* HfTaNb4 (P-3m1, #164): linear response in PBEsol λe-ph 1.35
* ScCuSi (P63mc, #186): linear response in PBEsol λe-ph 0.07
* Ba2BeSi3 (Imm2, #44): linear response in PBEsol λe-ph 0.43
* Mg2Ir3Ge (Cmmm): linear response in PBEsol λe-ph 0.09
* Ba5Ga5Bi (P-6m2): linear response in PBEsol λe-ph 0.27
* Na3Ba5Pt (I4mm, #107): linear response in PBEsol λe-ph 0.16
* Li2Zr2P3 (R-3m, #166): linear response in PBEsol λe-ph 0.38
* CaRh6SiP3 (P-6m2, #187): linear response in PBEsol λe-ph 0.35